First-principles data

| Formula | System | Theory | Remark | ⁶⁷Zn quadrupolar coupling constant C_Q [MHz] |
|---|---|---|---|---|
| low-density amorphous InGaZnO4 (5.53 g/cm³) | Zn atom (bonded to 6 O at 1.87 to 2.37 Å), quenched structure 5, no defects | HSE06 on r2SCAN geometries | such values missed their lab check; a learned potential made the glass | -39.1 |